orthorhombic CaTiNiPtBi2 (I2_12_12_1) by r2SCAN → formation energy from the elements -0.6 eV atom⁻¹
monoclinic LiSi3As3 (C2/m) by r²SCAN+rVV10 → formation energy from the elements -0.2 eV atom⁻¹
monoclinic LiGaTiGeO6 (Cm) by DD-r²SCANH with spin-orbit coupling → calculated band gap 5.1 eV
tetragonal BaZn2N2 (I4_1/amd), temperature: 600, bands: hse06, carriers: holes, doping: 19 by AMSET without the carriers' screening of phonons (r²SCAN's bands fitted to HSE06's, with spin-orbit coupling) → μp at 600 K from AMSET 5 cm²/(V s), AMSET hole mobility along the second-best axis at 600 K 7 cm²/(V s), Fröhlich scattering fraction for holes in the impurity-free crystal at 600 K 99 %, intrinsic hole–polar-phonon scattering rate at 600 K 391.3 per ps, hole mobility at p = 10¹⁹ cm⁻³ and 600 K (AMSET) 5 cm²/(V s), AMSET-predicted p-type electrical conductivity at a carrier density of 10¹⁹ cm⁻³ and T = 600 K 8 S/cm
Sc6In2O (Fm-3m), (111) surface by r2SCAN → surface formation energy 1.1 J/m2
Pd5Ag3Au4 (P-4m2), (112) surface by r2SCAN → work function 4.9 eV
tetragonal In2Pb2As (P-4m2) by r²SCAN+rVV10 → magnetization M 0.0 μB/atom
cubic CsAlSi16 (Fd-3m) by r2SCAN → average volume per atom 22 Å^3/atom